## K2MnPI in Ima2, +3% biaxial strain in the (100) plane
MACE-MPA-0 (machine-learned potential) results
remark: not the ground state
energy difference ΔE with respect to the unstrained lattice: 6.342 meV/atom
mean in-plane stress σ∥ (positive = tensile): 0.948 GPa

## InSc3YN5 in Cm, biaxially strained by -1% in the (010) plane
PET-OMAD-S (machine-learned potential) results
energy difference ΔE with respect to the unstrained lattice: 3.079 meV/atom
mean in-plane stress σ∥ (positive = tensile): -4.130 GPa

## ZrSe2 in Fm-3m
RPBE results
mean magnitude of the group velocity on the Fermi surface: 3.206 10⁵ m/s

## AlInScYO6 in R3
SevenNet-0 (machine-learned potential) results
atomic volume: 12 Å3/atom